Simulation summary

TASK predicts that a Si dangling bond (backed by three C) with N in place of the Si near the interface of SiO2 on the polar faces of 4H-SiC (model 3) (d = 0.7 Å into 4H-SiC, interface 1: SiO2/Si-face 4H-SiC(0001)) (remark: one site in one model; shallow levels aren't counted) has a q(EF = E_VBM), 4H-SiC of 1 e and a defect charge state with the Fermi level at the conduction band edge of 4H-SiC of -1 e.